1. Zn substituting for Si at the (011) twin boundary in MnP-type NiSi, substituting for Si 0.9 Å from the boundary plane, one solute atom per 0.66 nm²: DFT-r2SCAN (remark: not checked against measurements) segregation energy from a substitutional site in bulk NiSi (negative if bound) 0.09 eV
2. a free-standing (001) film of 6 cation layers cut from monoclinic (P21/c) Hf0.5Zr0.5O2, Hf and Zr in alternate planes, 2×1 cell, bare, doped with 2 In for Hf and 1 O vacancy per 53 Å² cell, dopants in the second cation layer at the face with the lower vacuum level before doping: r2SCAN+rVV10 (remark: not checked against measurements; includes a lasting rearrangement of the host) mean effective coordination number of In 5.35, mean bond length of In 2.149 Å, mean Bader charge of In 1.94 e, shortest distance from In to In 3.47 Å, shortest distance from In to O vacancy 1.82 Å, mean change in the bond vectors far from the dopants 0.07 Å
3. α-AlF3(01-12) plus one AlF3 unit, reaction Al* + F* + Hacnac(g) → Al(acnac)* + HF(g) (acnac = 4-iminopent-2-en-2-olate) at the added Al atom (originally bonded to 5 F), 1.92 nm² supercell: HSE06-D3(BJ)//r2SCAN+rVV10 (remark: not checked against measurements; a state may be metastable) reaction energy of the ligand's uptake -0.55 eV
4. NiCl adsorbed on Si-terminated NiSi2(111) precovered with 8.7 Cl per nm², supercell area of 1.15 nm²: rev-vdW-DF2 (remark: this method missed its lab check on clean surfaces; the surface itself rearranges; the layer rearranges into a higher form than its reference, and a lower one may exist) formation energy (against Ni(s), HCl(g) and H2(g)) 0.11 eV, change in adsorption energy from the clean surface (positive if weaker) 1.46 eV
5. a single Ge adatom on bare wurtzite ZnO(10-10): transition-state theory on PBEsol with r2SCAN+rVV10's prefactor (remark: the same calculation in r2SCAN+rVV10 missed its lab check on barriers; the adatom is metastable, as it's lower once it enters or rearranges the surface) rate per path of hopping in the second easiest direction (25 °C) 1.2e-09 s⁻¹, rate per path of hopping in the second easiest direction (100 °C) 2.2e-05 s⁻¹, rate per path of hopping in the second easiest direction (250 °C) 1.6 s⁻¹, rate per path of hopping in the second easiest direction (400 °C) 790 s⁻¹
6. C-doped AlSb (F-43m, 5.4×10²⁰ cm⁻³, 3.12% of Al sites substituted), ordered neutral dopants, r2SCAN+rVV10 lattice parameters of the pristine host, spin-orbit coupling neglected: TASK on r2SCAN geometries (remark: not checked against measurements) calculated mean energy of the minority-spin impurity band in the gap (above the valence band edge) 1.08 eV, calculated bottom of the minority-spin impurity band in the gap (above the valence band edge) 0.75 eV, calculated top of the minority-spin impurity band in the gap (above the valence band edge) 1.16 eV, filling of the minority-spin impurity band in the gap 8 %, share on C of the minority-spin impurity band in the gap 17 %, share on C's neighbors of the minority-spin impurity band in the gap 50 %
7. interstitial O near the a-Al2O3/a-InGaZnO4 interface, 3.0 Å inside amorphous InGaZnO4 from interface 2, coordinated by 1 In, 1 O and 1 Zn in the 0 charge state and by 1 Al, 2 In and 1 Zn in the -2 state: TASK (remark: one site in one model; shallow levels aren't counted; includes a wider rearrangement of the stack; its depth differs with its charge) stable charge with the Fermi level at the VBM of amorphous InGaZnO4 0.00 e, stable charge with the Fermi level at the CBM of amorphous InGaZnO4 -2 e
8. 5-atom Mo cluster on the β-Si3N4(10-10) surface terminated by 4.5 NH2 and 4.5 NH per nm², not reacted with the substrate: r2SCAN+rVV10 (remark: this method missed its lab check; the flat form isn't level) energy of the heaped or upright form less the flat-lying form -1.81 eV
9. 4H-silicon carbide, Sc at the Si position neighboring vanadium at the Si position, 4H polytype, charge -1, spin 1/2, on the quasi-cubic site of Si and the quasi-cubic site of Si, about C1 symmetry, nucleus: Si with 4 C at 1.83 to 1.91 Å, 3.09 Å from the atom with the most spin: DFT-HSE06 net spin on the atom (in its Voronoi cell) 0.006 electrons, net s spin on the atom (in its PAW sphere) 0.004 electrons, net p spin on the atom (in its PAW sphere) 0.005 electrons, net d spin on the atom (in its PAW sphere) -0.001 electrons
10. single Ta adatom at a close-packed step of V(110): RPBE (remark: the adatom is metastable, as it's lower once it enters or rearranges the surface) energy at the step's foot relative to the terrace -1.070 eV
11. InAlP2 (P-4m2) with Ge on 6.25% of the In sites (6.8×10²⁰ cm⁻³), ordered alloy, periodic array of neutral dopants, at the undoped r2SCAN lattice, no spin-orbit coupling: LAK on r2SCAN geometries (remark: not checked against measurements; one dopant per cell can't show mixed charge states) number of free carriers per dopant in the host's bands 0.00
12. interstitial hydrogen in amorphous indium aluminum zinc oxide (In:Al:Zn = 3:1:2): HISS (remark: a learned potential made the glass; leaves out levels buried in the valence band) standard deviation over sites of the filled Kohn-Sham level of H (charge -1) 0.23 eV
13. monoclinic zirconia (space group P2_1/c), C at the O position neighboring N at the O position (CO–NO), charge +3, on the O site with 3 Zr at 2.05 to 2.16 Å, atom: C with 1 N at 1.18 Å and 2 Zr at 2.45 to 2.49 Å, part of the defect: PBEsol ΔSCF on r2SCAN geometries (remark: such values missed their lab check; less sure, as charge may have moved towards the hole) core-level C 1s binding-energy shift (relative to interstitial C at charge +4) -4.72 eV
14. reaction Si2H6* → 2 SiH3* on Si-terminated tetragonal WSi2(112) precovered with 9.6 CO per nm², supercell area of 1.24 nm²: optB88-vdW//rev-vdW-DF2 (remark: the same calculation in rev-vdW-DF2 missed its lab check on clean surfaces' barriers; the surface itself rearranges; the layer rearranges into a lower form than its reference; an adsorbed state may be short-lived; the layer has a lower arrangement that the search missed; the saddle has no imaginary mode on a rigid slab; counts from the reactant's rearranged layer; the top may be too high, as its layer is in a higher form than the reactant's; the search may have missed a lower arrangement of the layer; may include a further rebuilding of the surface; the layer is metastable; DFT didn't follow the whole path) activation barrier from the adsorbed reactant 1.58 eV
15. hafnium on the silicon site near the HfO2/silicon(001) interface, 0.4 Å into the amorphous HfO2 from interface 2, the lower (001) face of Si against HfO2, at a site bonded to 2 O + 2 Si, Fermi level at the VBM of Si, against hcp Hf and Si: HISS (remark: one site in one model; includes a wider rearrangement of the stack; not converged with the cell's size; a hybrid's energy for a metal is a doubtful reference; not checked against measurements) formation energy (charge +2) -0.91 eV
16. first transition state in the wet etching of Sc2O3 by F⁻(aq), modeled as Sc-O bond breaking in the Sc(OH)F(H2O)-OSc(OH)2(H2O) cluster, 3 further explicit waters, etchant at 1 mol/L, a path on which the metal first binds the new group; at this point: Sc-F forms: ωB97M-V/SMD//B3LYP-D4 Sc-F Wiberg bond order (forming bond) 0.12
17. excess Sn atom dissolved in OSG (SiCOH) with 1 methyl : 3 Si, q = 0 e, averaged over the simulation cells: DFT-r2SCAN (remark: the glass is a bond-switching model) Bader charge of Sn (at the start of migration) 0.93 e, net spin moment (at the start of migration) 0.0 μB, distance from Sn to its nearest atom (at the start of migration) 1.77 Å, strain energy of the glass (at the start of migration) 4.94 eV
18. S-doped GaP (F-43m, 3.9×10²⁰ cm⁻³, 1.56% of P sites substituted), regularly spaced neutral dopants, constrained to the pristine r2SCAN cell, no SO coupling: LAK on r2SCAN geometries (remark: not checked against measurements) number of free electrons per dopant 1
19. fluorinated β-Ga2O3(010), with 11.6 F per nm², ligand transfer F* + Zn(CH3)2 → CH3* + ZnF(CH3), which hands CH3 to a top Ga atom (originally bonded to 3 F and 2 O), 1.37 nm² cell: RPBE//r2SCAN+rVV10 (remark: r2SCAN+rVV10 missed its lab check on barriers; no saddle was found; the product has a lower form; the surface is metastable, as it has a lower form) overall barrier (largest rise from any state to a later one, desorption included) 0.70 eV
20. trinickel silicide (space group Pm-3m), single additional Ta atom, kick-out configuration on an Ni site: DFT-r2SCAN Bader charge of Ta 1.40 e, magnetic moment of Ta 0 μB, relaxation volume 27.6 Å³, shortest Ta-Ni distance 2.51 Å, shortest Ta-Si distance 2.67 Å
21. GaAlAs2 (P-4m2) with a substitutional Se concentration of 6.8×10²⁰/cm³ (3.12% of As lattice sites), ordered alloy, neutral dopants in a periodic supercell, undoped r2SCAN lattice parameters, without SOC: DFT-r2SCAN (remark: the same calculation in HSE06 missed its lab check) rise of the absorption edge (undoped host with as many electrons in rigid bands) 0.374 eV, optical effective mass (undoped host with as many electrons in rigid bands) 0.329 m_e, unscreened plasma energy (undoped host with as many electrons in rigid bands) 1.69 eV
22. non-crystalline In-Zn oxide of metal composition In:Zn = 1:2, Zn atom (bonded to 4 O at 1.94 to 2.01 Å), defect-free, melt-quenched sample 6: r2SCAN with semicore states (remark: such values missed their lab check; a learned potential made the glass; the sign means little, as η is near 1) quadrupole coupling C_Q of ⁶⁷Zn -10.3 MHz
23. complexation of aqueous Sn(C2H4NO2)(OH)3(H2O) by C2H5NO2 to form Sn(C2H4NO2)2(OH)2 plus 2 H2O, ligand, in any protonation state: glycinate: ωB97M-V/C-PCM//B3LYP-D4 with no outer waters (remark: not checked against measurements, and ωB97M-V/SMD's mean absolute error on binding constants is 9.3 log units) log10 of the equilibrium constant at 25 °C 9.3
24. amorphous oxide with a metal composition of In:Ga:Zn = 3:2:1, O atom (neighbours In at 2.09 Å (which has 5 O), In at 2.10 Å (5 O), In at 2.14 Å (6 O); 2.57 Å from the defect) at interstitial H (charge -1; as H on metal; nearest metals In at 1.8 Å, In at 2.2 Å, Ga at 3.0 Å, Zn at 3.6 Å and In at 3.7 Å): HSE06 ΔSCF on r2SCAN geometries (remark: not checked against measurements; a learned potential made the glass; usually not the lowest form at this charge; includes a lasting rearrangement of the glass; without the cell's charged background, about 0.2 eV higher per unit of positive charge) core-level O 1s binding-energy shift (relative to its element's mean in the defect-free film) -0.77 eV